DFT results

GGA-PBEsol gives the (110) surface of CrFe2Al (P4/mmm) (5.9 Å film) (remark: doubtful) a net magnetization of 0.12 μB per atom.
r²SCAN+rVV10 predicts that Co$_{2}$Ge$_{3}$O$_{8}$ (No. 12) has a net magnetization of 0.46 μB per atom.
DFT-LDA predicts that PbBi2Te3Se (Pm) (remark: doubtful: it includes the strain energy of another functional's geometry) has an E$_{form}$ of -0.30 eV/atom.
r2SCAN meta-GGA gives the (110) face of calcium bismuth arsenide Ca$_{2}$BiAs (No. 123) (7.5 Å film) a γ$_{surf}$ of 0.48 J/m2.
r²SCAN+rVV10 predicts that the (001) face of orthorhombic perovskite ScVO$_{3}$ (5.0 Å film) has a net magnetization of 0.40 μB per atom.
HSE06 hybrid DFT gives HfNiP (Pnma) a computed bandgap of 0.00 eV.
r²SCAN+SOC gives the (110) face of Nb-W-Mo compound NbW$_{3}$Mo$_{2}$ (No. 74) (6.1 Å film) a D(E) averaged from about 0.2 eV below to about 0.2 eV above E$_{F}$ of 0.902 states/eV per atom.
r²SCAN+rVV10 predicts that the neutral $\mathrm{v_{Pd}}$ defect in Ti-Co-Pd compound Ti$_{4}$Co$_{3}$Pd (No. 166) (32-atom cell) has a D(E) averaged from about 0.4 eV below to about 0.4 eV above E$_{F}$ of 0.809 states/eV per atom, a spin polarisation in the vicinity of the Fermi level of 19.92 % and a largest on-site spin moment of 1.590 μ_B.
r²SCAN+D3(BJ) gives a 2D sheet of LaHBr$_{2}$ (No. 194) (1 layer) an EA of 3.11 eV.
GGA-PBEsol gives the neutral $\mathrm{v_{Cr}}$ defect in gold chromium gallium sulfide AuCr$_{4}$GaS$_{8}$ (No. 216) (28-atom cell, from the pure elements) (remark: not the ground state) an E$_{f}$ of 2.77 eV.
GGA-PBEsol gives a thin film exposing the (0001) face of nickel selenide NiSe (about 8 Å thick, with Te for the outermost Se) a D(E) averaged from about 0.2 eV below to about 0.2 eV above E$_{F}$ of 0.800 states/eV per atom.
PET-OMat-S (machine-learned potential) gives a neutral W-on-Mo antisite (next to 4 S and 2 Te) in W2Mo2S5Te3 (Pm) (24-atom cell, from the pure elements) (remark: doubtful: it includes the strain energy of another functional's geometry) an E$_{f}$ of 0.36 eV.
HSE06 hybrid DFT gives the (010) face of PtSbSe (No. 31) (10.3 Å film) (remark: doubtful: it includes the strain energy of another functional's geometry) a γ$_{surf}$ of 1.29 J/m2.
HSEsol gives PtPdSi (P4/nmm) a D(E) averaged from about 0.4 eV below to about 0.4 eV above E$_{F}$ of 0.159 states/eV per atom.
HISS predicts that the neutral $\mathrm{v_{In}}$ defect (site 2 of 3) in indium gallium nitride In$_{3}$Ga$_{5}$N$_{8}$ (No. 6) (32-atom cell) (remark: doubtful: the moment doesn't fit the electron count, so bands are partly filled on this k-mesh) has a computed largest gap near E$_{F}$ of 0.521 eV, a computed energy separation between the highest filled and lowest empty states of 0.000 eV, a total spin magnetic moment of the cell of 2 μ_B and a largest on-site spin moment of 0.730 μ_B.
GGA-PBEsol predicts that Cs$_{2}$IrClBr$_{5}$ (No. 107) has a D(E) averaged from about 0.4 eV below to about 0.4 eV above E$_{F}$ of 0.682 states/eV per atom, a spin polarisation in the vicinity of the Fermi level of -28.05 % and a largest on-site spin moment of 0.520 μ_B.
SevenNet-l3i5 (machine-learned potential) predicts that the neutral $\mathrm{v_{Pt}}$ defect in Mg-Pt-Pd-Ag compound MgPtPdAg (No. 47) (32-atom cell, from the pure elements) has an E$_{f}$ of 1.50 eV.
HSE06 hybrid DFT gives the (100) face of Pt-In compound Pt$_{4}$In (No. 87) (12.5 Å film) a work function Φ of 5.00 eV.
r2SCAN meta-GGA predicts that the zinc tin antimonide ZnSnSb$_{2}$ (No. 122) (remark: doubtful: the k-mesh, or the interpolation on it, may be too coarse) has a unit-cell parameter a of 6.362 angstrom and a lattice parameter c of 12.50 angstrom. Experiment gives it a = 6.273, c = 12.546 Å (chalcopyrite, 298 K).
MACE-MPA-0 (machine-learned potential) gives the manganese rhenium cadmium germanide Mn$_{2}$ReCdGe$_{2}$ (No. 66) an atomic volume of 17.4 Å^3/atom.
HSE06 hybrid DFT gives the neutral $\mathrm{Ag_{Ge}}$ defect in Ag$_{2}$SnGeTe$_{4}$ (No. 42) (32-atom cell, from the pure elements) (remark: doubtful: it includes the strain energy of another functional's geometry) an E$_{f}$ of 0.37 eV.
r2SCAN meta-GGA predicts that the neutral $\mathrm{S_{Te}}$ defect in Hf$_{3}$Zr$_{2}$S$_{8}$Te$_{2}$ (No. 164) (45-atom cell) has a D(E) averaged from about 0.4 eV below to about 0.4 eV above E$_{F}$ of 0.191 states/eV per atom.
GGA-PBEsol gives Si$_{4}$CGe$_{3}$ (No. 8) a shear sound speed (polycrystalline) of 3.876 km s⁻¹ and a θ$_{D}$ from elastic constants of 487.6 K.
r2SCAN meta-GGA gives the $\mathrm{In_{Mg}}$ defect (9-fold site) in Ba-Ca-Mg compound Ba$_{3}$CaMg$_{4}$ (No. 123) (1 in 16) a substitution energy of -1.08 eV.
PBEsol+DMFT gives MoBiF6 (R-3) a largest long-lived d-shell local moment in the paramagnetic state of 2.876 μ_B and a largest instantaneous d-electron local moment of 2.969 μ_B.
OFR2 gives TiCoP (Pnma) a D(E) averaged from about 0.4 eV below to about 0.4 eV above E$_{F}$ of 0.461 states/eV per atom.
r2SCAN meta-GGA predicts that the $\mathrm{H_{O}}$ defect in ZrGeO$_{4}$ (No. 141) (1 in 24) has a total spin magnetic moment of the cell of 1 μ_B and a largest on-site spin moment of 0.128 μ_B.
vdW-DF-cx predicts that the (11-20) surface of Ni2Au3CuSn6 (P-31m) (10.7 Å film) (remark: doubtful) has a D(E) averaged from about 0.2 eV below to about 0.2 eV above E$_{F}$ of 0.548 states/eV per atom.
r2SCAN meta-GGA gives the V-Rh-Ga compound VRh$_{2}$Ga (No. 139) an atomic volume of 13.6 Å^3/atom.
DFT-LDA gives Ba$_{5}$S$_{4}$Te (No. 87) a computed bandgap of 1.99 eV.
r²SCAN+SOC predicts that the (110) face of indium sulfide In$_{5}$S$_{7}$ (No. 12) (7.2 Å film) has an ionization potential of 5.25 eV.
DFT-LDA gives the Li-Zr-Cu-Au compound LiZrCuAu$_{3}$ (No. 160) a D(E) averaged from about 0.4 eV below to about 0.4 eV above E$_{F}$ of 0.605 states/eV per atom.